scandium zirconate [P-1, no. 2] by G₀W₀@r2SCAN (with r2SCAN's spin-orbit coupling added) → computed G0W0+SOC direct band gap 6.43 eV, computed G₀W₀+SOC gap difference Eg(direct) − Eg(fundamental) 0.03 eV
Ga3Si4S3 [P3m1, no. 156], (11-20) slab by r2SCAN+rVV10 → E_surf 1.2 J/m²
RbTaW6S14 [P-6, no. 174] by r2SCAN+rVV10 → cell volume per atom 24 A^3/atom
Cu4Mo5O17 [P-1] by HSE06 → computed band gap 2.0 eV
Ba15LaAcSn15O48 [R3m] by B3LYP → cell volume per atom 15 A^3/atom
SiAs2O5 [Pbcm, no. 57] by HSEsol → computed band gap 5.2 eV
Ni5Pt3O12 [P1, no. 1] by r²SCAN (remark: the magnetic order is undecided) → magnetic moment 0.2 μB per atom
Sc12Co6Ge [Im-3, no. 204] by r²SCAN → mass per unit volume 4.53 g/cm^3, ΔE vs. competing phases 63 meV atom⁻¹, crystal binding energy relative to isolated atoms 4.49 eV per atom, electronic density of states at the Fermi level N(EF) 0.41 per eV per atom
alpha-LiGaO2 [R-3m], (10-14) surface by r²SCAN → VBM depth below vacuum 6.0 eV
Mg3ZnSc8Se16 [P2/m] by r2SCAN+rVV10 → mass per unit volume 4.60 g/cm^3, ΔE vs. competing phases 54 meV atom⁻¹, crystal binding energy relative to isolated atoms 4.73 eV per atom
SrCu2O2 [I41/amd, no. 141], neutral missing Cu atom by r²SCAN → change in total cell magnetization due to one vacancy 0.00 μ_B
BaFe2Al9 [P6/mmm, no. 191] by r²SCAN → cell volume per atom 18 A^3/atom
AgCu3I4 [P-43m, no. 215], H interstitial defect by the study of a defect (r2SCAN, against HSE06's band edges) → defect formation enthalpy at mid-gap EF under the growth conditions most favourable to the defect 1.36 eV
Hf3Sn2O8 [P21/c, no. 14] by r²SCAN → magnetic moment 0.0 μB per atom
CrSnAsO6 [P42nm, no. 102] by HSE06 (remark: the magnetic order is undecided) → maximum magnetic moment on an individual atom 2.44 μ_B, net magnetization 0.00 T, magnetic energy difference ΔE = E_other − EFM (lowest-energy other order) -1 meV per magnetic atom
Mg4InSbTe4 [Cmc21, no. 36] by HSE06 → computed band gap 2.2 eV